## InAlP2 (space group I-42d), (110) surface, 6.0 Å film
DFT-r2SCAN results
electron affinity: 4.65 eV

## orthorhombic ordered Sn₀.₆₂₅Ge₀.₃₇₅O (space group Pmm2), two-dimensional crystal, 2-layer
DFT-r2SCAN results
remark: doubtful
electron affinity: 3.90 eV

## Pb4SnS4Te (space group R3m), (11-20) surface, 4.2 Å film
rSCAN results
electron affinity: 3.19 eV

## orthorhombic ordered In₀.₈Al₀.₂P₀.₂Sb₀.₈ (1 0 0) (space group Imm2), film 8.9 angstroms in thickness
DFT-r2SCAN results
electron affinity: 3.79 eV

## InClBr2 (space group P1), sheet, 2 layers
rVV10 results
electron affinity: 4.88 eV

## InSiTe₃, two-dimensional crystal
vdW-DF3-opt2 results
electron affinity: 4.61 eV

## orthorhombic HfSiC₂ (0 1 0) (space group Pmc2₁), film 12.4 angstroms in thickness
revTPSS results
electron affinity: 3.31 eV

## Al₆Te₅Se, two-dimensional crystal
WC results
remark: doubtful
electron affinity: 3.38 eV

## CaMg5Se6 (space group C2/m), (010) surface, 17.6 Å film
HISS+SOC results
electron affinity: 3.61 eV

## tetragonal Cs₄TlCl₅ (1 1 0) (space group I4), film 15.1 angstroms in thickness
DFT-r2SCAN results
electron affinity: 0.58 eV

## tetragonal ordered CdS₀.₈Se₀.₂ (1 0 0) (space group I4̄), film 9.3 angstroms in thickness
DFT (LDA) results
electron affinity: 4.89 eV

## orthorhombic NaAgN₂O₄ (1 0 0) (space group Fdd2), film 9.6 angstroms in thickness
DFT-PBEsol results
electron affinity: 3.56 eV

## monoclinic PtSSe (space group Pm), two-dimensional crystal, 2-layer
r2SCAN+D3(BJ) results
electron affinity: 4.72 eV

## monoclinic AlB₃N₂P₂ (space group Cm), two-dimensional crystal, 2-layer
rev-vdW-DF2 results
remark: doubtful
electron affinity: 3.96 eV

## rhombohedral AlBN₂ (112̄0) (space group R3m), film 8.5 angstroms in thickness
LAK results
electron affinity: 2.23 eV

## MgVO3 (space group Cmcm), (010) surface, 10.1 Å film
DFT-r2SCAN results
electron affinity: 3.63 eV

## monoclinic SrCuMnSe₃ (0 1 0) (space group P2₁/m), film 3.9 angstroms in thickness
DFT-HSE06 results
remark: doubtful
electron affinity: 5.01 eV

## tetragonal Ti₂GeO₆ (0 0 1) (space group P4₂/mnm), film 4.4 angstroms in thickness
DFT-r2SCAN results
electron affinity: 3.64 eV

## trigonal TlCrVI₆ (112̄0) (space group P312), film 14.2 angstroms in thickness
DFT-PBEsol results
electron affinity: 4.81 eV

## PtS₂ (platinum disulfide), neutral S-site vacancy in a sheet, calculated in a cell of 36 atoms
DFT-r2SCAN results
remark: doubtful
electron affinity: 5.07 eV

## InCrS₃, two-dimensional crystal
DFT-r2SCAN results
electron affinity: 4.97 eV

## tetragonal LiAgMoO₄ (1 0 0) (space group I4̄), film 10.1 angstroms in thickness
HSEsol results
electron affinity: 3.77 eV

## m-hafnium oxide (1 0 0), film 10.0 angstroms in thickness
sX-LDA results
electron affinity: 3.78 eV
experimental value: HfO2 (phase not stated): electron affinity 2.7 eV

## cubic Cs₂KNiF₆ (1 1 0) (space group Fm3̄m), film 12.5 angstroms in thickness
DFT-PBEsol results
remark: doubtful
electron affinity: 4.90 eV